Simulation summary

r²SCAN with semicore states predicts that an O atom (bonded to 1 In and 2 Ga at 1.88 to 2.23 Å) in a-InGaZnO (In:Ga:Zn = 2:3:1) (pristine, quenched model 8) (remark: such values missed their lab check; a learned potential made the glass) has a ¹⁷O C_Q of 4.86 MHz. LAK on r²SCAN geometries predicts that an O atom (neighbours Ga at 1.95 Å (which has 4 O), Zn at 2.09 Å (5 O), In at 2.20 Å (5 O), In at 2.23 Å (6 O); 2.53 Å from the defect) at an O vacancy holding one H (charge +1; as H on metal; the missing O was bonded to 1 In, 1 Ga and 1 Zn; nearest metals Ga at 1.8 Å, In at 2.1 Å, Zn at 2.3 Å, Ga at 3.1 Å and In at 3.7 Å) in amorphous In-Ga-Zn oxide (In:Ga:Zn = 3:2:1) (remark: such values missed their lab check; a learned potential made the glass) has a ¹⁷O C_Q of 2.49 MHz and an EFG tensor asymmetry of 0.55. r2SCAN gives an O atom (bonded to 3 Ga; 2.78 Å from the defect) at an O vacancy (charge 0; the missing O was bonded to 3 Ga; nearest metals Ga at 1.5 Å, Ga at 1.6 Å, Ga at 2.6 Å, Ga at 3.5 Å and Zn at 3.5 Å) in amorphous In-Ga-Zn oxide (In:Ga:Zn = 1:4:1) (remark: such values missed their lab check; a learned potential made the glass) a ¹⁷O C_Q of 5.98 MHz and an EFG tensor asymmetry of 0.27.